BaAg₂SnF₈ [P2/m, No. 10] by r2SCAN meta-GGA -> phonon contribution to the Helmholtz free energy (T = 50 K) 39 meV per atom, phonon contribution to the Helmholtz free energy (T = 100 K) 35 meV per atom, phonon contribution to the Helmholtz free energy (T = 200 K) 16 meV per atom, phonon contribution to the Helmholtz free energy (T = 298 K) -13 meV per atom, phonon contribution to the Helmholtz free energy (T = 600 K) -143 meV per atom, phonon contribution to the Helmholtz free energy (T = 1000 K) -372 meV per atom
MnAl2O4 spinel [Fd-3m] by r2SCAN+U -> phonon contribution to the Helmholtz free energy (T = 50 K) 82 meV per atom, phonon contribution to the Helmholtz free energy (T = 100 K) 81 meV per atom, phonon contribution to the Helmholtz free energy (T = 200 K) 76 meV per atom, phonon contribution to the Helmholtz free energy (T = 298 K) 66 meV per atom, phonon contribution to the Helmholtz free energy (T = 600 K) 0.0 meV per atom, phonon contribution to the Helmholtz free energy (T = 1000 K) -141 meV per atom
NaPr(SeO4)2 [P-1] by r2SCAN meta-GGA -> phonon contribution to the Helmholtz free energy (T = 50 K) 69 meV per atom, phonon contribution to the Helmholtz free energy (T = 100 K) 67 meV per atom, phonon contribution to the Helmholtz free energy (T = 200 K) 55 meV per atom, phonon contribution to the Helmholtz free energy (T = 298 K) 35 meV per atom, phonon contribution to the Helmholtz free energy (T = 600 K) -60 meV per atom, phonon contribution to the Helmholtz free energy (T = 1000 K) -241 meV per atom
SnNbMoO₆ [P4₂nm, No. 102] by r2SCAN+U -> phonon contribution to the Helmholtz free energy (T = 50 K) 69 meV per atom, phonon contribution to the Helmholtz free energy (T = 100 K) 68 meV per atom, phonon contribution to the Helmholtz free energy (T = 200 K) 61 meV per atom, phonon contribution to the Helmholtz free energy (T = 298 K) 46 meV per atom, phonon contribution to the Helmholtz free energy (T = 600 K) -34 meV per atom, phonon contribution to the Helmholtz free energy (T = 1000 K) -196 meV per atom
YCuS₂ [P2₁2₁2₁, No. 19] by r2SCAN meta-GGA -> phonon contribution to the Helmholtz free energy (T = 50 K) 33 meV per atom, phonon contribution to the Helmholtz free energy (T = 100 K) 29 meV per atom, phonon contribution to the Helmholtz free energy (T = 200 K) 10 meV per atom, phonon contribution to the Helmholtz free energy (T = 298 K) -19 meV per atom, phonon contribution to the Helmholtz free energy (T = 600 K) -151 meV per atom, phonon contribution to the Helmholtz free energy (T = 1000 K) -386 meV per atom
Ca₂MnO₃ [Immm, No. 71] by r2SCAN+U -> phonon contribution to the Helmholtz free energy (T = 50 K) 53 meV per atom, phonon contribution to the Helmholtz free energy (T = 100 K) 51 meV per atom, phonon contribution to the Helmholtz free energy (T = 200 K) 42 meV per atom, phonon contribution to the Helmholtz free energy (T = 298 K) 24 meV per atom, phonon contribution to the Helmholtz free energy (T = 600 K) -71 meV per atom, phonon contribution to the Helmholtz free energy (T = 1000 K) -254 meV per atom
α-tin monoxide [P4/nmm, No. 129] by r2SCAN+rVV10 -> phonon contribution to the Helmholtz free energy (T = 50 K) 46 meV per atom, phonon contribution to the Helmholtz free energy (T = 100 K) 43 meV per atom, phonon contribution to the Helmholtz free energy (T = 200 K) 28 meV per atom, phonon contribution to the Helmholtz free energy (T = 298 K) 4 meV per atom, phonon contribution to the Helmholtz free energy (T = 600 K) -110 meV per atom, phonon contribution to the Helmholtz free energy (T = 1000 K) -319 meV per atom
AuAlS2 [P63/mmc] by r2SCAN meta-GGA -> phonon contribution to the Helmholtz free energy (T = 50 K) 44 meV per atom, phonon contribution to the Helmholtz free energy (T = 100 K) 40 meV per atom, phonon contribution to the Helmholtz free energy (T = 200 K) 24 meV per atom, phonon contribution to the Helmholtz free energy (T = 298 K) -2 meV per atom, phonon contribution to the Helmholtz free energy (T = 600 K) -120 meV per atom, phonon contribution to the Helmholtz free energy (T = 1000 K) -336 meV per atom
C₆H₅O₂N [P-1, No. 2] by r2SCAN+rVV10 -> phonon contribution to the Helmholtz free energy (T = 50 K) 201 meV per atom, phonon contribution to the Helmholtz free energy (T = 100 K) 200 meV per atom, phonon contribution to the Helmholtz free energy (T = 200 K) 194 meV per atom, phonon contribution to the Helmholtz free energy (T = 298 K) 185 meV per atom, phonon contribution to the Helmholtz free energy (T = 600 K) 140 meV per atom, phonon contribution to the Helmholtz free energy (T = 1000 K) 42 meV per atom
Sr₃SiP₄ [Pnma, No. 62] by r2SCAN meta-GGA -> phonon contribution to the Helmholtz free energy (T = 50 K) 37 meV per atom, phonon contribution to the Helmholtz free energy (T = 100 K) 34 meV per atom, phonon contribution to the Helmholtz free energy (T = 200 K) 16 meV per atom, phonon contribution to the Helmholtz free energy (T = 298 K) -11 meV per atom, phonon contribution to the Helmholtz free energy (T = 600 K) -137 meV per atom, phonon contribution to the Helmholtz free energy (T = 1000 K) -362 meV per atom
AuIrF6 [P-1] by r2SCAN+rVV10 -> phonon contribution to the Helmholtz free energy (T = 50 K) 51 meV per atom, phonon contribution to the Helmholtz free energy (T = 100 K) 47 meV per atom, phonon contribution to the Helmholtz free energy (T = 200 K) 32 meV per atom, phonon contribution to the Helmholtz free energy (T = 298 K) 8 meV per atom, phonon contribution to the Helmholtz free energy (T = 600 K) -104 meV per atom, phonon contribution to the Helmholtz free energy (T = 1000 K) -311 meV per atom
CaBi₄O₉ [P2/c, No. 13] by r2SCAN meta-GGA -> phonon contribution to the Helmholtz free energy (T = 50 K) 53 meV per atom, phonon contribution to the Helmholtz free energy (T = 100 K) 50 meV per atom, phonon contribution to the Helmholtz free energy (T = 200 K) 37 meV per atom, phonon contribution to the Helmholtz free energy (T = 298 K) 15 meV per atom, phonon contribution to the Helmholtz free energy (T = 600 K) -90 meV per atom, phonon contribution to the Helmholtz free energy (T = 1000 K) -287 meV per atom
HoAsSe [Pnma, No. 62] by r2SCAN meta-GGA -> phonon contribution to the Helmholtz free energy (T = 50 K) 25 meV per atom, phonon contribution to the Helmholtz free energy (T = 100 K) 20 meV per atom, phonon contribution to the Helmholtz free energy (T = 200 K) -2 meV per atom, phonon contribution to the Helmholtz free energy (T = 298 K) -35 meV per atom, phonon contribution to the Helmholtz free energy (T = 600 K) -182 meV per atom, phonon contribution to the Helmholtz free energy (T = 1000 K) -436 meV per atom
AlMo₄S₈ [F-43m, No. 216] by r2SCAN meta-GGA -> phonon contribution to the Helmholtz free energy (T = 50 K) 52 meV per atom, phonon contribution to the Helmholtz free energy (T = 100 K) 50 meV per atom, phonon contribution to the Helmholtz free energy (T = 200 K) 40 meV per atom, phonon contribution to the Helmholtz free energy (T = 298 K) 22 meV per atom, phonon contribution to the Helmholtz free energy (T = 600 K) -75 meV per atom, phonon contribution to the Helmholtz free energy (T = 1000 K) -261 meV per atom
Sr4Ru3O10 [Cmce] by r2SCAN meta-GGA -> phonon contribution to the Helmholtz free energy (T = 50 K) 55 meV per atom, phonon contribution to the Helmholtz free energy (T = 100 K) 53 meV per atom, phonon contribution to the Helmholtz free energy (T = 200 K) 42 meV per atom, phonon contribution to the Helmholtz free energy (T = 298 K) 22 meV per atom, phonon contribution to the Helmholtz free energy (T = 600 K) -77 meV per atom, phonon contribution to the Helmholtz free energy (T = 1000 K) -265 meV per atom
potassium tetrathiovanadate [Pnma, No. 62] by r2SCAN+rVV10 -> phonon contribution to the Helmholtz free energy (T = 50 K) 34 meV per atom, phonon contribution to the Helmholtz free energy (T = 100 K) 29 meV per atom, phonon contribution to the Helmholtz free energy (T = 200 K) 8 meV per atom, phonon contribution to the Helmholtz free energy (T = 298 K) -23 meV per atom, phonon contribution to the Helmholtz free energy (T = 600 K) -160 meV per atom, phonon contribution to the Helmholtz free energy (T = 1000 K) -402 meV per atom
CaMg₂Bi₂ [P-3m1, No. 164] by r2SCAN+rVV10 -> phonon contribution to the Helmholtz free energy (T = 50 K) 25 meV per atom, phonon contribution to the Helmholtz free energy (T = 100 K) 19 meV per atom, phonon contribution to the Helmholtz free energy (T = 200 K) -5 meV per atom, phonon contribution to the Helmholtz free energy (T = 298 K) -41 meV per atom, phonon contribution to the Helmholtz free energy (T = 600 K) -194 meV per atom, phonon contribution to the Helmholtz free energy (T = 1000 K) -456 meV per atom
BaMn(SO₄)₂ [R-3, No. 148] by r2SCAN+U -> phonon contribution to the Helmholtz free energy (T = 50 K) 87 meV per atom, phonon contribution to the Helmholtz free energy (T = 100 K) 85 meV per atom, phonon contribution to the Helmholtz free energy (T = 200 K) 75 meV per atom, phonon contribution to the Helmholtz free energy (T = 298 K) 57 meV per atom, phonon contribution to the Helmholtz free energy (T = 600 K) -27 meV per atom, phonon contribution to the Helmholtz free energy (T = 1000 K) -191 meV per atom
Nb₄Co₂N [Fd-3m, No. 227] by r2SCAN meta-GGA -> phonon contribution to the Helmholtz free energy (T = 50 K) 43 meV per atom, phonon contribution to the Helmholtz free energy (T = 100 K) 41 meV per atom, phonon contribution to the Helmholtz free energy (T = 200 K) 27 meV per atom, phonon contribution to the Helmholtz free energy (T = 298 K) 4 meV per atom, phonon contribution to the Helmholtz free energy (T = 600 K) -109 meV per atom, phonon contribution to the Helmholtz free energy (T = 1000 K) -317 meV per atom
CuZn2GaTe4 [I-42m] by r2SCAN+rVV10 -> phonon contribution to the Helmholtz free energy (T = 50 K) 23 meV per atom, phonon contribution to the Helmholtz free energy (T = 100 K) 17 meV per atom, phonon contribution to the Helmholtz free energy (T = 200 K) -8 meV per atom, phonon contribution to the Helmholtz free energy (T = 298 K) -44 meV per atom, phonon contribution to the Helmholtz free energy (T = 600 K) -199 meV per atom, phonon contribution to the Helmholtz free energy (T = 1000 K) -465 meV per atom
Ti₃GeO₈ [C222, No. 21] by r2SCAN meta-GGA -> phonon contribution to the Helmholtz free energy (T = 50 K) 75 meV per atom, phonon contribution to the Helmholtz free energy (T = 100 K) 74 meV per atom, phonon contribution to the Helmholtz free energy (T = 200 K) 68 meV per atom, phonon contribution to the Helmholtz free energy (T = 298 K) 55 meV per atom, phonon contribution to the Helmholtz free energy (T = 600 K) -19 meV per atom, phonon contribution to the Helmholtz free energy (T = 1000 K) -171 meV per atom
Ba₆Y₂W₃O₁₈ [R-3m, No. 166] by r2SCAN meta-GGA -> phonon contribution to the Helmholtz free energy (T = 50 K) 55 meV per atom, phonon contribution to the Helmholtz free energy (T = 100 K) 52 meV per atom, phonon contribution to the Helmholtz free energy (T = 200 K) 39 meV per atom, phonon contribution to the Helmholtz free energy (T = 298 K) 16 meV per atom, phonon contribution to the Helmholtz free energy (T = 600 K) -90 meV per atom, phonon contribution to the Helmholtz free energy (T = 1000 K) -287 meV per atom
RbCuO₂ [Cmcm, No. 63] by r2SCAN meta-GGA -> phonon contribution to the Helmholtz free energy (T = 50 K) 56 meV per atom, phonon contribution to the Helmholtz free energy (T = 100 K) 52 meV per atom, phonon contribution to the Helmholtz free energy (T = 200 K) 36 meV per atom, phonon contribution to the Helmholtz free energy (T = 298 K) 12 meV per atom, phonon contribution to the Helmholtz free energy (T = 600 K) -99 meV per atom, phonon contribution to the Helmholtz free energy (T = 1000 K) -303 meV per atom
W₂NCl₈ [P-1, No. 2] by r2SCAN+U+rVV10 -> phonon contribution to the Helmholtz free energy (T = 50 K) 38 meV per atom, phonon contribution to the Helmholtz free energy (T = 100 K) 34 meV per atom, phonon contribution to the Helmholtz free energy (T = 200 K) 15 meV per atom, phonon contribution to the Helmholtz free energy (T = 298 K) -15 meV per atom, phonon contribution to the Helmholtz free energy (T = 600 K) -145 meV per atom, phonon contribution to the Helmholtz free energy (T = 1000 K) -376 meV per atom